| compound | system | theory | d_TS(O-H), breaking bond [angstrom] | absolute value of the transition-state imaginary frequency, frozen slab [cm-1] | net Bader charge of the adsorbate at the transition state [e] | ZPVE correction to the forward barrier height [eV] |
|---|---|---|---|---|---|---|
| dissociation of adsorbed H2O into OH* and H* on Ru(0001) carrying 0.6 p-cymene per nm² | 1.59 nm² cell, cymene: p-cymene | rev-vdW-DF2 | 1.43 | 1174 | -0.39 | -0.20 |